First-principles data

DFT-PBEsol predicts that a neutral Sn vacancy (10-fold site) in Pt2Sn3 (P63/mmc) (30-atom cell) has an average displacement of first-nearest-neighbor atoms away from the defect site of -0.062 angstrom and a largest host-atom relaxation distance of 0.209 angstrom. DFT-PBE predicts that a V_Ni^0 center (site 1 of 3) in monoclinic Ni3PdSi4 (P21/m) (32-atom cell) has an average displacement of first-nearest-neighbor atoms away from the defect site of -0.054 angstrom and a largest host-atom relaxation distance of 0.305 angstrom. DFT-PBEsol gives an Al_Ti^0 center (next to 6 Al, 2 Ga and 4 Ti) in monoclinic Al5GaTi6 (C2/m) (36-atom cell) an average displacement of first-nearest-neighbor atoms away from the defect site of -0.009 angstrom and a largest host-atom relaxation distance of 0.073 angstrom. DFT-PBE gives a V_Se^0 center in tetragonal bismuth oxyselenide (I4/mmm) (25-atom cell) an average displacement of first-nearest-neighbor atoms away from the defect site of 0.011 angstrom and a largest host-atom relaxation distance of 0.043 angstrom. DFT-r2SCAN predicts that a V_O^0 center (3-fold site) in rhombohedral Ti2CdZnO6 (R3) (40-atom cell) has an average displacement of first-nearest-neighbor atoms away from the defect site of -0.092 angstrom and a largest host-atom relaxation distance of 0.635 angstrom. DFT-PBEsol gives a neutral B vacancy (site 1 of 2) in Mg2AlB6 (P6/mmm) (36-atom cell) an average displacement of first-nearest-neighbor atoms away from the defect site of 0.113 angstrom and a largest host-atom relaxation distance of 0.114 angstrom. DFT-PBE predicts that a Li_Ta^0 center in ferroelectric lithium tantalate (40-atom cell) has an average displacement of first-nearest-neighbor atoms away from the defect site of 0.102 angstrom and a largest host-atom relaxation distance of 0.324 angstrom. DFT-PBEsol predicts that a V_Ge^0 center (next to 4 Si) in tetragonal PbSi3Ge4 (P-4m2) (32-atom cell) has an average displacement of first-nearest-neighbor atoms away from the defect site of -0.637 angstrom and a largest host-atom relaxation distance of 2.275 angstrom. DFT-PBEsol gives a V_Si^0 center (next to 4 Ge) in triclinic Ge7Si5 (P1) (36-atom cell) an average displacement of first-nearest-neighbor atoms away from the defect site of -0.357 angstrom and a largest host-atom relaxation distance of 0.547 angstrom. DFT-PBEsol gives a neutral P vacancy (site 2 of 4) in In3GaP4 (P1) (32-atom cell) an average displacement of first-nearest-neighbor atoms away from the defect site of -0.320 angstrom and a largest host-atom relaxation distance of 0.423 angstrom. DFT-r2SCAN predicts that a Nb_Y^0 center (site 1 of 2) in monoclinic NbTaY2O8 (C2) (24-atom cell) has an average displacement of first-nearest-neighbor atoms away from the defect site of -0.055 angstrom and a largest host-atom relaxation distance of 0.076 angstrom. DFT-PBEsol predicts that a Hg_La^0 center in hexagonal Hg2La (P6/mmm) (36-atom cell) has an average displacement of first-nearest-neighbor atoms away from the defect site of -0.014 angstrom and a largest host-atom relaxation distance of 0.106 angstrom. PBE+D3(BJ) gives a V_Hf^0 center (next to 6 Se) in trigonal HfSeTe (P3m1) (36-atom cell) an average displacement of first-nearest-neighbor atoms away from the defect site of -0.007 angstrom and a largest host-atom relaxation distance of 0.135 angstrom. DFT-PBE gives a neutral Si vacancy (site 1 of 2) in HfZrSi2O8 (I-4m2) (36-atom cell) an average displacement of first-nearest-neighbor atoms away from the defect site of 0.076 angstrom and a largest host-atom relaxation distance of 0.108 angstrom. DFT-PBE gives an Ag_Au^0 center in rhombohedral AgAu (R-3m) (32-atom cell) an average displacement of first-nearest-neighbor atoms away from the defect site of -0.004 angstrom and a largest host-atom relaxation distance of 0.009 angstrom. DFT-PBEsol predicts that a V_Mg^0 center (site 2 of 2) in rhombohedral Mg2GeSiO6 (R3) (40-atom cell) has an average displacement of first-nearest-neighbor atoms away from the defect site of 0.078 angstrom and a largest host-atom relaxation distance of 0.127 angstrom.